crystal & symmetry & theory & remark & largest spin moment on one atom [μB] \\
\hline
CuZnO₂ & P3m1 & DFT-PBEsol & doubtful & 0.132 \\